* HfGeSi4N8 (space group I-4), +1.5% [001] uniaxial strain, lateral dimensions fixed: GFN1-xTB (tight binding) elastic strain energy 1.666 meV per atom, σ (uniaxial, tension positive) 3.133 GPa
* Rb2GeS3 (space group C2/m), ε_biax = +3% in the (001) plane: AM05 elastic strain energy 4.989 meV per atom, mean in-plane stress σ_∥ (positive = tensile) 0.754 GPa
* FeCoPdAu (space group Pmmm), +4.5% shear strain between [001] and [100]: EAM (force field) elastic strain energy 6.472 meV per atom, shear stress 3.381 GPa
* HfTiV2Si4 (space group Pm), [100]–[010] shear strain: +4.5%: MACE-MPA-0 (machine-learned potential) elastic strain energy 8.729 meV per atom, shear stress 4.291 GPa
* CdHgTe2 (space group P3m1), ε_biax = -1% in the (0001) plane: PET-OMat-S+D3(BJ) (machine-learned potential) elastic strain energy 1.472 meV per atom, mean in-plane stress σ_∥ (positive = tensile) -0.694 GPa
* BiSbSe3, two-dimensional crystal, in-plane ε_xx = ε_yy = -1%: DFT-LDA elastic strain energy 1.756 meV per atom, average in-plane stress (tensile positive) -1.019 N/m
* Ga3AlO6 (space group Cm), ε_[001] = +0.75%, uniaxial: GFN1-xTB (tight binding) elastic strain energy 0.332 meV per atom, σ (uniaxial, tension positive) 1.297 GPa
* Ag2InSn (space group P3m1), ε_biax = -0.8% in the (0001) plane: PET-MAD-S 1.6 (machine-learned potential) elastic strain energy 0.673 meV per atom, mean in-plane stress σ_∥ (positive = tensile) -0.650 GPa